Simulation summary

When the reaction O-[C3H9Si]* + WCl5 → O-WCl4* + [C3H9Si]Cl at a full inhibitor layer of (dimethylamino)trimethylsilane (bound by SiMe3(NMe2) + H* → SiC3H9* + C2H7N; 2.8 per nm²), less one molecule per cell, on amorphous SiO2 with 4.1 OH/nm² (1.45 nm² cell) is calculated with r2SCAN+rVV10 (remark: an unconfirmed saddle; one patch of a glass that a learned potential made; the slab has a lower form), the atoms-in-molecules (AIM) charge of the reacting O atom at the transition state is -1.43 e, the atoms-in-molecules (AIM) charge of the reacting Si atom at the transition state is 2.83 e, the atoms-in-molecules (AIM) charge of the reacting W atom at the transition state is 2.43 e and the atoms-in-molecules (AIM) charge of the reacting Cl atom at the transition state is -0.57 e.